Calculated properties

crystal & space group & system & functional & remark & result \\
\hline
tetragonal SrTa₂Nb₂O₆ & P4/mmm & Mo_Ta defect, 1/6 substitution & DFT (PBEsol) & doubtful: it relaxed to a cell whose proportions differ from the given one's by over 8% & density of states N(E) averaged over approximately EF ± 0.4 eV 0.261 states/eV per atom; spin polarisation in the vicinity of the Fermi level -0.88 %; total spin magnetic moment of the cell 0.603 μ_B; max. atomic spin moment ms 0.331 μ_B \\
Al2PAs & P-6m2 & Si substituting for As, 1 in 9 & rev-vdW-DF2 & - & density of states N(E) averaged over approximately EF ± 0.4 eV 0.227 states/eV per atom \\
tetragonal Zr₂TiNbN₄ & P4mm & neutral V_Ti defect, 32-atom host supercell & HISS & - & density of states N(E) averaged over approximately EF ± 0.4 eV 0.285 states/eV per atom \\
tetragonal Ni₂B & I4/mcm & - & OFR2 & - & density of states N(E) averaged over approximately EF ± 0.4 eV 0.660 states/eV per atom \\
orthorhombic Fe₇CoB₄ & Amm2 & Cr_Fe defect (site 2 of 5), 1/21 substitution & hybrid DFT (HSE06) & - & density of states N(E) averaged over approximately EF ± 0.4 eV 0.284 states/eV per atom; spin polarisation in the vicinity of the Fermi level -23.67 %; total spin magnetic moment of the cell 60.19 μ_B; max. atomic spin moment ms 3.146 μ_B \\
hcp Ni & P6₃/mmc & Al_Ni defect, 1/36 substitution & DFT (r2SCAN) & - & density of states N(E) averaged over approximately EF ± 0.4 eV 1.366 states/eV per atom; spin polarisation in the vicinity of the Fermi level -75.40 %; max. atomic spin moment ms 0.733 μ_B \\
orthorhombic ordered SrSi₀.₂₅Ge₀.₇₅ & Pmm2 & Al_Ge defect (site 1 of 3), 1/12 substitution & SG4 & - & density of states N(E) averaged over approximately EF ± 0.4 eV 0.419 states/eV per atom \\
trigonal HfTa₅C₆ & P-3m1 & neutral V_C defect (site 2 of 3), 48-atom host supercell & DFT (PBEsol) & - & density of states N(E) averaged over approximately EF ± 0.4 eV 0.303 states/eV per atom \\
tetragonal Br$_2$Cl$_4$Cs$_2$Ir & I4/mmm & Bi atom occupying an Ir lattice site, 1 in 4 & DFT (PBEsol) & - & density of states N(E) averaged over approximately EF ± 0.4 eV 0.573 states/eV per atom; spin polarisation in the vicinity of the Fermi level -31.03 %; total spin magnetic moment of the cell 3.819 μ_B; max. atomic spin moment ms 0.629 μ_B \\
tetragonal Au₂Ag & I4₁/amd & - & N12 & - & density of states N(E) averaged over approximately EF ± 0.4 eV 0.300 states/eV per atom \\
Ba3ScPb2O9 & P-3m1 & neutral Pb vacancy, 30-atom cell & DFT (r2SCAN) & doubtful: the cell, or its vacuum, may be too small for this result & density of states N(E) averaged over approximately EF ± 0.4 eV 0.504 states/eV per atom \\
monoclinic Ta₂WS₅Se & Cm & - & SCAN+rVV10 & - & density of states N(E) averaged over approximately EF ± 0.4 eV 0.522 states/eV per atom \\
trigonal Zr₄Sb₂AsP & P-3m1 & neutral V_As defect, 32-atom host supercell & OFR2 & - & density of states N(E) averaged over approximately EF ± 0.4 eV 0.485 states/eV per atom \\
triclinic HfTiTa₂Pt₂S₁₂ & P1 & - & r2SCAN+D3(BJ) & - & density of states N(E) averaged over approximately EF ± 0.4 eV 0.358 states/eV per atom; HfTaPtS₆–TiTaPtS₆ mixing energy (Cm endmembers as reference) -5.060 meV atom⁻¹ \\
orthorhombic Au₄AgCu₂ & Pbam & neutral V_Au defect (11-fold site), 28-atom host supercell & DFT (PBEsol) & - & density of states N(E) averaged over approximately EF ± 0.4 eV 0.299 states/eV per atom \\
YLuNi8Cd2 & P-4m2 & - & BEEF-vdW & - & density of states N(E) averaged over approximately EF ± 0.4 eV 0.934 states/eV per atom; YNi₄Cd–LuNi₄Cd mixing energy (F-43m endmembers as reference) 0.278 meV atom⁻¹ \\
rhombohedral V₃Mo₄ & R-3 & Hf_Mo defect (next to 2 Mo and 6 V), 1/16 substitution & r2SCAN+SOC & - & density of states N(E) averaged over approximately EF ± 0.4 eV 0.799 states/eV per atom \\
monoclinic CoPt₄Ni₃Si₈ & Pm & Fe_Pt defect (site 1 of 4), 1/8 substitution & DFT (PBEsol) & - & density of states N(E) averaged over approximately EF ± 0.4 eV 0.275 states/eV per atom \\
orthorhombic Sr₂CaAu & Cmcm & Y_Ca defect, 1/6 substitution & LAK & - & density of states N(E) averaged over approximately EF ± 0.4 eV 0.958 states/eV per atom \\
cubic YRhSb & F-43m & Sc_Y defect, 1/8 substitution & DFT (PBEsol) & - & density of states N(E) averaged over approximately EF ± 0.4 eV 0.897 states/eV per atom \\
MgAu2Bi & P4/mmm & neutral Au-on-Mg antisite, 32-atom cell & r2SCAN+SOC & - & density of states N(E) averaged over approximately EF ± 0.4 eV 0.335 states/eV per atom \\
rhombohedral ZrV₃C₄ & R-3m & - & r2SCAN+SOC & - & density of states N(E) averaged over approximately EF ± 0.4 eV 0.465 states/eV per atom \\
tetragonal Ga₃S₄ & I4₁/amd & neutral V_Ga defect (4-fold site), 28-atom host supercell & DFT (r2SCAN) & - & density of states N(E) averaged over approximately EF ± 0.4 eV 0.129 states/eV per atom \\
monoclinic WPdAu₃ & Cm & - & DFT (PBEsol) & - & density of states N(E) averaged over approximately EF ± 0.4 eV 0.842 states/eV per atom; WPd₄–WAu₄ mixing energy (I4/m endmembers as reference) -55.77 meV atom⁻¹ \\
TaMo3Se8 & Imm2 & - & rVV10 & - & density of states N(E) averaged over approximately EF ± 0.4 eV 0.348 states/eV per atom \\
cubic ScHf₃N₄ & Pm-3m & neutral V_N defect (next to 6 Hf), 32-atom host supercell & DFT (LDA) & - & density of states N(E) averaged over approximately EF ± 0.4 eV 0.297 states/eV per atom \\
cubic NbFeIrAl & F-43m & neutral V_Ir defect, 32-atom host supercell & DFT (r2SCAN) & - & density of states N(E) averaged over approximately EF ± 0.4 eV 0.467 states/eV per atom; spin polarisation in the vicinity of the Fermi level 41.93 %; total spin magnetic moment of the cell 5.011 μ_B; max. atomic spin moment ms 1.607 μ_B \\
trigonal Ta₆CoSn₂ & P31m & neutral Hᵢ defect, 27-atom host supercell & DFT (LDA) & - & density of states N(E) averaged over approximately EF ± 0.4 eV 0.645 states/eV per atom \\
TiRhPtCu & P-1 & - & HISS+SOC & - & density of states N(E) averaged over approximately EF ± 0.4 eV 0.176 states/eV per atom \\
orthorhombic Hf₃Co & Cmcm & Rh_Co defect, doped with 16.7% rhodium & r2SCAN-L & - & density of states N(E) averaged over approximately EF ± 0.4 eV 1.167 states/eV per atom \\
Ti4Fe3Pd & P4/mmm & neutral Fe vacancy (site 3 of 3), 32-atom cell & DFT (r2SCAN) & doubtful & density of states N(E) averaged over approximately EF ± 0.4 eV 0.726 states/eV per atom; spin polarisation in the vicinity of the Fermi level -11.08 %; total spin magnetic moment of the cell 3.261 μ_B; max. atomic spin moment ms 2.071 μ_B \\
tetragonal HfTi₄N₄ & I4/m & - & OFR2 & - & density of states N(E) averaged over approximately EF ± 0.4 eV 0.463 states/eV per atom \\